Calculated properties

Compound, Functional, Remark, Nb_Rh–V_Rh pair migration barrier along [001] [eV], Nb_Rh–V_Rh pair migration barrier along [1-30] [eV], E_m of the Nb interstitial/interstitialcy along [1-30] [eV]
niobium diffusion along the Σ5 (310)[001] symmetric tilt grain boundary in fcc rhodium, PBEsol, the same calculation in r2SCAN missed its lab check, 1.23, 1.35, 0.90